Computed values

RbTlGeS3 in C2/m
functional: r2SCAN+rVV10
VB1–VB2 splitting: 0.18 eV

KNaMgO₂ in C2/c
functional: r2SCAN meta-GGA
VB1–VB2 splitting: 0.02 eV

C9H5NO3 in Pbcn
functional: r2SCAN+rVV10
VB1–VB2 splitting: 0.00 eV

CsLiHgTe₂ in I-4m2
functional: r2SCAN+rVV10
VB1–VB2 splitting: 0.00 eV

C₃₂H₃₂N₂O₄Zn in C2
functional: r2SCAN+rVV10
VB1–VB2 splitting: 0.00 eV

C₁₄H₂₆N₂O₈ in C2
functional: r2SCAN+rVV10
VB1–VB2 splitting: 0.00 eV

HoScS₃ in Pnma
functional: r2SCAN meta-GGA
VB1–VB2 splitting: 0.10 eV

ZnHfF₆ in R-3
functional: r2SCAN meta-GGA
VB1–VB2 splitting: 0.00 eV

CsLuW₂O₈ in P2/c
functional: r2SCAN meta-GGA
VB1–VB2 splitting: 0.00 eV

C₁₄H₈O₄ in P2₁/c
functional: r2SCAN+rVV10
VB1–VB2 splitting: 0.00 eV

Cs3BaCa2H9 in P-3m1
functional: r2SCAN meta-GGA
VB1–VB2 splitting: 0.00 eV

Sr₃Ga₂N₄ in C2/c
functional: r2SCAN meta-GGA
VB1–VB2 splitting: 0.16 eV

C₁₆H₂₆O₂S₂ in P-1
functional: r2SCAN+rVV10
VB1–VB2 splitting: 0.06 eV

RbTlGa₂Cl₈ in R-3
functional: r2SCAN+rVV10
VB1–VB2 splitting: 0.16 eV

ordered Cs₀.₅Rb₀.₃₇₅K₀.₁₂₅Br in R-3m
functional: r2SCAN+rVV10
VB1–VB2 splitting: 0.00 eV

Tl₂PrNdS₄ in P2/m
functional: r2SCAN+rVV10
VB1–VB2 splitting: 0.59 eV